Calculated properties

AlZnON in P3m1 was studied in DFT-r2SCAN, where its shear modulus G equals 86 GPa and its modulus of elasticity equals 222 GPa.

NiBeAs in F-43m was studied in DFT-r2SCAN, where its shear modulus G equals 24 GPa and its modulus of elasticity equals 68 GPa.